Simulation summary

According to DFT-HSE06, an I_Te center in Be2CuGaTe4 in I-42m, no. 121 (1 of 16 replaced) (remark: doubtful: it includes the strain energy of another functional's geometry) has a substitution energy of 1.58 eV. According to DFT-PBEsol, ordered Mo1.5W1.5Al4 in Amm2, no. 38 has a V/N of 15.1 Å^3/atom.